First-principles data

ordered K0.5Na0.5InIBr in P2/m was studied in PBEsol+SOC (remark: doubtful: it includes the strain energy of another functional's geometry), where its KNaIn2I4–KNaIn2Br4 mixing energy (P2/m endmembers as reference) equals 9.627 meV/atom.